BaPd2SnSe4 [No. 121] by r2SCAN+rVV10 -> interband ε2 (3 eV) 5.6, interband ε2 (5 eV) 7.6
Sc3Pd4Al4 [No. 71] by r2SCAN -> interband ε2 (0.5 eV) 89, interband ε2 (0.75 eV) 50, interband ε2 (1 eV) 35, interband ε2 (1.25 eV) 30, interband ε2 (1.5 eV) 22, interband ε2 (2 eV) 19
ScNiAl4 [No. 63] by r2SCAN -> interband ε2 (3 eV) 18, interband ε2 (5 eV) 8.9
Zr3RuAl3Si2 [No. 189] by r2SCAN -> interband ε2 (0.5 eV) 51, interband ε2 (0.75 eV) 37, interband ε2 (1 eV) 34, interband ε2 (1.25 eV) 22, interband ε2 (1.5 eV) 20, interband ε2 (2 eV) 21
Ta2WRu [No. 225] by r2SCAN -> interband ε2 (3 eV) 27, interband ε2 (5 eV) 18
La2ScIr3Ge4 [No. 115] by r2SCAN -> interband ε2 (3 eV) 11, interband ε2 (5 eV) 10
RhIr [No. 123] by r2SCAN -> interband ε2 (3 eV) 16, interband ε2 (5 eV) 3.8
NbVWMo [No. 216] by r2SCAN -> interband ε2 (3 eV) 19, interband ε2 (5 eV) 20